First-principles data

According to DFT-LDA, ordered GeS<sub>1.5</sub>Se<sub>0.5</sub> (Pm, #6) (remark: doubtful: it includes the strain energy of another functional's geometry) has a formation enthalpy of -0.29 eV atom⁻¹.
At the r2SCAN+D3(BJ) level, GaSbSe (Pm, #6) shows an a of 6.314 Å, a b of 3.909 Å, a unit-cell parameter c of 7.375 Å, a D<sub>calc</sub> of 5.117 g/cm^3, an average nearest-neighbour interatomic distance of 2.510 Å and an average distance from Ga to its 4 nearest neighbors of 2.511 Å.
At the DFT-LDA level, ordered Cs<sub>0.5</sub>Rb<sub>0.5</sub>CaAs (P4mm, #99) shows a hole eff. mass (directional harmonic avg.) of 0.737 m₀.
At the r²SCAN level, intermetallic MnAgZnIn (P4mm, #99) (-1.5% strain applied along the [110] axis) (remark: without LO-TO splitting) shows a highest phonon wavenumber at q = 0 (without LO–TO splitting) of 196 cm⁻¹.